trigonal MnCo2 (No. 164), (0001) surface plane, 11.9 Å film by DFT (LDA) (remark: doubtful) → WF 5.2 eV
MnSb (manganese monoantimonide), (10-10)-cut slab, about 10 Å thick by DFT (LDA) → WF 4.7 eV
orthorhombic CoAgSn2 (No. 31), (1 0 0) surface plane, 7.8 Å film by DFT-PBE → WF 4.0 eV
WVS4 (C2/m), sheet, 4 layers by optB88-vdW → WF 6.1 eV